Calculated properties

1. Ba2ZnO3(010) [C2/c] with an InGaAs2(100) [P-4m2] [zincblende (110)] overlayer: r²SCAN+rVV10 interface separation energy 0.545 J/m^2, shortest film–substrate distance 2.08 angstrom, interface dipole 2.16 eV
2. P-3m1 MgCl2(0001) on C2/c ZnSiO3(100), fit 3: r²SCAN+rVV10 with HSE06 band edges valence band offset of the film with respect to the substrate -1.79 eV, conduction band offset of the film with respect to the substrate -0.333 eV
3. RbI(100) [Fm-3m]/ZnAl2S4(100) [Fd-3m]: r²SCAN+rVV10 with HSE06 band edges valence band offset of the film with respect to the substrate 0.867 eV, conduction band offset of the film with respect to the substrate 2.06 eV
4. monolayer MoTeS stacked on monolayer PdS2: r²SCAN+rVV10 with HSE06 band edges conduction band offset of the top layer with respect to the bottom layer -0.691 eV
5. Fm-3m BaF2(110) on R-3m RbErS2(10-14): r²SCAN+rVV10 with HSE06 band edges (remark: 4f levels left out) valence band offset of the film with respect to the substrate -5.17 eV, conduction band offset of the film with respect to the substrate 0.500 eV
6. monolayer GaSe on NbS2: r²SCAN+rVV10 with HSE06 band edges (remark: this method failed a lab check: a barrier's change between two contacts, against spectra) Schottky barrier to the conduction band 2.43 eV, Schottky barrier to the valence band 0.556 eV
7. PbI2(0001) [P63mc] [4H polytype]/TeO2(110) [P41212], lattice match 2: r²SCAN+rVV10 with HSE06 band edges valence band offset of the film with respect to the substrate -0.369 eV, conduction band offset of the film with respect to the substrate -2.30 eV
8. AlN(0001)A [P63mc] with a Ti3AlC2(0001) [P63/mmc] overlayer: r²SCAN+rVV10 shortest film–substrate distance 1.98 angstrom, interface dipole -0.700 eV